V₂Nb₃Ta₂C₇ (vanadium niobium tantalum carbide) in No. 160 by PET-OMat-S (machine-learned potential) => C44 205.2 GPa, ν (Hill average) 0.245, polycrystalline longitudinal sound velocity 7.585 km s⁻¹, transverse sound velocity vt of the polycrystalline aggregate 4.410 km s⁻¹, elastic-constant Debye temperature TD 660.9 K
YAl4N5 in R-3m, -1% biaxial strain in the (10-10) plane by PBE => mean atomic volume 10 Å³/atom
Sc2GaN3 in Immm, +1.2% uniaxial strain along [100] by PBEsol => strain energy per atom 1.776 meV atom⁻¹, applied uniaxial stress (σ > 0 for tension) 4.569 GPa
Ni₄N (nickel nitride) in No. 215 by PBEsol => formation enthalpy 0.2 eV/atom
WMoN (tungsten molybdenum nitride) in No. 109, -2% uniaxial strain along [110] by PBEsol => DOS within ~0.2 eV of EF 0.637 states/eV per atom, strain energy per atom 6.339 meV atom⁻¹, applied uniaxial stress (σ > 0 for tension) -8.400 GPa
Sn3SiO8 in R-3, +0.5% biaxial strain in the (0001) plane by PBEsol => effective mass of electrons 0.17 m₀
AuBiS₂ (gold bismuth sulfide) in No. 38 by vdW-DF-C09 => formation enthalpy -0.2 eV/atom
Al1 As1 B3 N3 in No. 25 by r²SCAN+rVV10 (remark: doubtful: the k-mesh, or the interpolation on it, may be too coarse) => DOS within ~0.2 eV of EF 0.104 states/eV per atom
K2 O6 Sb1 Ta1 in No. 225 by SevenNet-0 (machine-learned potential) => lowest optical-branch frequency at the BZ center (negative for an imaginary mode) 130.5 1/cm
zinc-blende MgSe by PBE => mean electronic dielectric constant ε∞ 4.646, n_avg (long-wavelength limit, mean over directions) 2.155, optical birefringence (extraordinary minus ordinary) 0.000 [experiment: MgSe (rock salt, Fm-3m): refractive index 2.44 (at 589 nm); MgSe (rock-salt, Fm-3m): electronic permittivity 5.95]
wurtzite CdS, +3% biaxial strain in the (0001) plane, other dimensions held by Stillinger-Weber (force field) => strain energy per atom 20.37 meV atom⁻¹, average in-plane normal stress (+ tensile, − compressive) 4.151 GPa
villiaumite (NaF), +1.5% biaxial strain in the (111) plane, other dimensions held by LDA => calculated Eg^dir 6.497 eV [experiment: unstrained NaF (Fm-3m): band gap 11.0 eV]
MoIr₉ intermetallic in No. 187 by PBEsol => mean atomic volume 14 Å³/atom
zinc-blende InP in F-43m by r2SCAN => crystal density 4.705 g/cc, average nearest-neighbor distance 2.557 Å, lattice parameter along the a axis 5.904 Å, mean bond length between the In site and its 4 nearest neighbours 2.557 Å [experiment: density 4.81 g/cm³ (cubic, 300 K), a = 5.87 Å (cubic, single crystal)]
GeSi7 in R3m, -3% biaxial strain in the (0001) plane by GFN1-xTB (tight binding) => mean atomic volume 21 Å³/atom
Ti₅Nb intermetallic in No. 47, +1.2% biaxial strain in the (010) plane by PET-MAD-S 1.6 (machine-learned potential) => strain energy per atom 1.704 meV atom⁻¹, average in-plane normal stress (+ tensile, − compressive) 1.383 GPa